Simulation summary

Pb2ZrSnO6 in P4/mmm; SevenNet-l3i5 (machine-learned potential); bulk modulus 150 GPa
layered LiCoO2 in R-3m; DFT-PBEsol; hole mass (harmonic mean over directions) 3.849 m_e